DFT results

Formula	Symmetry	Theory	Result	measured
MnZr2TaO8	C2/m, No. 12	r²SCAN+U	on-site magnetic moment m_Mn 3.42 μ_B	-
EuMn2O5	Pbam	r²SCAN+U	on-site magnetic moment m_Eu 6.02 μ_B	-
Ba2CuPtO6	P-3m1	r²SCAN+U	on-site magnetic moment m_Cu 0.81 μ_B; on-site magnetic moment m_Pt -0.06 μ_B; on-site magnetic moment m_O 0.13 μ_B	-
Fe3Ni2	Pmna, No. 53	r²SCAN	on-site magnetic moment m_Ni 0.83 μ_B	Fe0.6Ni0.4 (alloy, Fm-3m): ordered moment 0.83 μB (polycrystal, for Ni, 298 K, disordered, neutron scattering)
MgFeV(P2O7)2	P1, No. 1	r²SCAN+U	on-site magnetic moment m_Fe 3.95 μ_B; on-site magnetic moment m_V -1.54 μ_B	-
Y2MgFe2	Cmmm, No. 65	r²SCAN	on-site magnetic moment m_Y -0.24 μ_B; on-site magnetic moment m_Mg -0.05 μ_B; on-site magnetic moment m_Fe 2.64 μ_B	-
Sr3Ni2	Cmmm	r²SCAN	on-site magnetic moment m_Ni 0.26 μ_B	-
Ca2PdGa	P2_1/m, No. 11	r²SCAN	on-site magnetic moment m_Pd 0.06 μ_B; on-site magnetic moment m_Ga 0.05 μ_B	-
Ni4Pd5	I4/mmm, No. 139	r²SCAN	on-site magnetic moment m_Ni 1.03 μ_B	-
Eu2SiTe2S2	P2_1/m, No. 11	r²SCAN+rVV10	on-site magnetic moment m_S -0.03 μ_B	-
Cs3CoCl7	P2_1/c, No. 14	r²SCAN+U+rVV10	on-site magnetic moment m_Co 1.55 μ_B	-
CsRbCuF6	C2, No. 5	r²SCAN	on-site magnetic moment m_Cu 0.53 μ_B	-
Rb4IrF10	I4/m, No. 87	r²SCAN	on-site magnetic moment m_Ir 0.27 μ_B	-
CsZnUS3	Cmcm, No. 63	r²SCAN+rVV10	on-site magnetic moment m_U 2.62 μ_B	-
Fr2AmF7	C2/c, No. 15	r²SCAN	on-site magnetic moment m_Am 3.71 μ_B	-
NiAu2(CN)8·8H2O	P-1, No. 2	r²SCAN+rVV10	on-site magnetic moment m_Ni 1.69 μ_B	-